Formula  Space group  Case  Theory  Result  lab value
LaYAl2O6  P-3m1  -  revPBE  hole conductivity effective mass (directional harmonic mean) 1.711 m0  -
wurtzite gallium monophosphide  -  -  PBEsol  hole conductivity effective mass (directional harmonic mean) 0.259 m0  GaP (F-43m): hole mass = 0.5 m_e (298 K)
SnSi5C6  P3m1, trigonal  under uniaxial strain of -1.5% in the [11-20] direction  LDA  hole conductivity effective mass (directional harmonic mean) 0.615 m0; elastic strain energy 3.196 meV/atom; σ_uniaxial (tensile > 0) -6.282 GPa  -
MgCd3Zn3O7  Cm, monoclinic  under uniaxial strain of +0.8% in the [001] direction  PBE  hole conductivity effective mass (directional harmonic mean) 0.268 m0; elastic strain energy 0.322 meV/atom; σ_uniaxial (tensile > 0) 1.018 GPa  -